First-principles data

harmonic transition-state theory on r2SCAN+rVV10//rev-vdW-DF2 run on reaction SiH2I2* → SiH2I* + I* on Si-terminated IrSi(011) (axes b < a < c) precovered with 7.6 Si per nm², 1.57 nm² cell (remark: the same calculation in rev-vdW-DF2 missed its lab check on clean surfaces' barriers; DFT didn't follow the whole path) finished: 200 °C forward rate constant, log10(k/s⁻¹) = 11.1, 300 °C forward rate constant, log10(k/s⁻¹) = 11.3, 400 °C forward rate constant, log10(k/s⁻¹) = 11.5, log10 of the probability of reaction per surface impingement from the gas at 300 °C = -0.5
r2SCAN with semicore states run on non-crystalline In-Zn oxide of metal composition In:Zn = 5:1, In atom (bonded to 6 O at 2.04 to 2.42 Å), defect-free, quenched sample 6 (remark: such values missed their lab check, which had only other elements; a learned potential made the glass) finished: nuclear quadrupole interaction constant C_Q(¹¹⁵In) = -312 MHz
r2SCAN+rVV10 with HSE06 band edges run on BiSbTe3 in P2/m, no. 10, Ni-for-Bi substitution, an ordered alloy (remark: a further charge may be stable; this method missed its lab check) finished: highest stable charge state = 0.00 e
dielectric-dependent range-separated hybrid r2SCAN run on an adatom of Pt on free-standing monolayer 2H-MoSe2 (remark: a charge is only barely stable; such values missed their lab check) finished: (1+/0) charge transition level above the VBM = 0.11 eV, (1+/0) charge transition level below the CBM = 2.32 eV, ε(+1/0) vs. vacuum = -5.87 eV
r2SCAN run on Si dangling-bond defect with O_3 back-bonding near the interface of nitrided SiO2 on Si0.75Ge0.25(110) under strain to Si, 6.1 Å into the amorphous SiO2 from interface 1, total charge +1, reaction: Si-H + H on an anion → bare Si + H2 (remark: one path at one site in one model; the same calculation in HSE06 missed its lab check) finished: energy of the initial structure minus the summed energies of a lone neutral dangling bond, a gas-phase H2 molecule and a hole at the Si0.75Ge0.25 VB maximum = -0.32 eV, ΔE of the transition state vs. lone neutral DB, free H2 and one hole at E_VBM(Si0.75Ge0.25) = 0.15 eV, final-state energy minus the summed energies of the lone neutral dangling bond, gas-phase H2 and a hole at the Si0.75Ge0.25 valence band edge = -0.01 eV
PBEsol on r2SCAN geometries run on NbAl3 in I4/mmm, V on Nb's site, rich limits set by the pure elements or spontaneous vacancies, ignoring other compounds (remark: not checked against measurements) finished: heat of solution of bulk vanadium at the Nb-rich limit = 0.70 eV, heat of solution of bulk vanadium at the Al-rich limit = -1.00 eV
r2SCAN run on amorphous InGaZnO_x (In/Ga/Zn molar ratio 3/2/1), 24 Ga atoms, defect-free, quenched sample 8 (remark: not checked against measurements; a learned potential made the glass) finished: SD over atoms of the Ga 1s chemical shift (initial state) = 0.23 eV, most negative Ga 1s core-level binding-energy shift from the average (initial-state approximation) = -0.39 eV, highest Ga 1s binding energy shift from the atoms' average in the initial-state approximation = 0.46 eV
r2SCAN ΔSCF run on baddeleyite-type hafnia, complex formed by a S-for-O substitution and a Zr-for-Hf substitution, charge 0, on the O site with 3 Hf at 2.04 to 2.14 Å, atom: S with 4 Hf at 2.37 to 3.18 Å, 1 Zr at 2.55 Å and 8 O at 2.68 to 3.00 Å, part of the defect (remark: such values missed their lab check, which had only other elements) finished: S 2p core-level shift with respect to S_O in the 0 charge state = 0.00 eV, initial-state term of ΔEB(S 2p) (reference: S on the O site, defect charge 0) = 0.03 eV, S 2p XPS shift due to final-state effects (referenced to sulfur substituting for oxygen in the 0 charge state) = -0.03 eV